We ran r²SCAN on NbAlB4 (Immm) and found that its DOS(E_F) is 0.17 per eV per atom.